With optB88-vdW, we obtain for Sn2HfSiO6 (space group R3) (remark: doubtful: it includes the strain energy of another functional's geometry) an E_form of -2.44 eV per atom.
With HSE06, we obtain for Pt2B (space group No. 70) (remark: doubtful: it includes the strain energy of another functional's geometry) an E_form of -0.33 eV per atom.
With mBEEF, we obtain for Sr2GeAs2 (space group No. 14) (remark: doubtful: it includes the strain energy of another functional's geometry) an E_form of -0.97 eV per atom.
Calculations on Hg3Cd3SeTe5 (space group No. 8) with r²SCAN yield an E_form of -0.38 eV per atom.
Calculations on CaK2Br4 (space group No. 12) with GGA-PBEsol yield an E_form of -2.01 eV per atom.
Calculations on Pd2Pu (space group No. 227) with r²SCAN (remark: doubtful: it includes the strain energy of another functional's geometry) yield an E_form of -0.68 eV per atom.
Calculations on Sc6Mn3Al2GaC3 (space group C2/m) with PET-OMat-S (machine-learned potential) yield an E_form of -0.50 eV per atom.
With r²SCAN, we obtain for ordered Cd0.2Hg0.8Se0.4Te0.6 (space group No. 160) an E_form of -0.27 eV per atom.
Calculations on NiCoW2 (space group No. 12) with LDA (remark: doubtful: it includes the strain energy of another functional's geometry) yield an E_form of 0.25 eV per atom.
With SCAN, we obtain for Bi2PbO6 (space group No. 162) an E_form of -0.91 eV per atom.
Calculations on a two-dimensional crystal of tin monoarsenide (SnAs) (space group No. 160) (1 layer) with PET-OMAD-S (machine-learned potential) (remark: doubtful: it includes the strain energy of another functional's geometry) yield an E_form of 0.01 eV per atom.
With PET-OMAD-S (machine-learned potential), we obtain for Y3Se2 (space group No. 167) an E_form of -1.40 eV per atom.